Calculations on As on O's site in ZnInGaO4 (R3m) (ordered model, (1 Ga + 3 Zn)-coordinated O site, neutral, 1 unpaired electron, 1e20 defects/cm³, averaged over directions) with r²SCAN + T-matrix and Boltzmann transport (remark: this method missed its lab check; leaves out scattering by the defect's spin or reorientation; the real, disordered material conducts heat much less well; probably a little high, from the phonon mesh) yield a lattice thermal conductivity suppression (1 − κ_L/κ_L,0) at 300 K of 43 % and an increase in thermal resistivity at 300 K of 31 m K/kW.
Calculations on the Co_Al defect in wurtzite AlN (defects of charge +2 at 1×10²⁰ cm⁻³, no scattering by free electrons or holes, mean over crystal directions) with PBEsol (partly with r²SCAN force constants) + T-matrix and Boltzmann transport (remark: the same calculation in r2SCAN missed its lab check on dopants that give free carriers; the defect's scattering is probably a little low; from a small supercell, whose images affect the defect strongly) yield a lattice thermal conductivity suppression (1 − κ_L/κ_L,0) at 300 K of 49 % and an increase in thermal resistivity at 300 K of 3.1 m K/kW.
Calculations on the Na_i defect in c-In2O3 (q = +1, n_def = 1 × 10²⁰ cm⁻³, no scattering by free carriers) with r²SCAN + T-matrix and Boltzmann transport (remark: this method missed its lab check on dopants that give free carriers; the defect's scattering is probably a little low) yield a lattice thermal conductivity suppression (1 − κ_L/κ_L,0) at 300 K of 8.4 % and an increase in thermal resistivity at 300 K of 6.8 m K/kW.
Calculations on interstitial Fe in AlSb (F-43m) (charge +1, 3 unpaired electrons, no free-carrier scattering, 1e20 defects/cm³) with PBEsol (partly with r²SCAN force constants) + T-matrix and Boltzmann transport (remark: the same calculation in r2SCAN missed its lab check on dopants that give free carriers; the defect's scattering is probably a little low; leaves out scattering by the defect's spin or reorientation; sensitive to a small gap between the defect's levels) yield a lattice thermal conductivity suppression (1 − κ_L/κ_L,0) at 300 K of 45 % and an increase in thermal resistivity at 300 K of 20 m K/kW.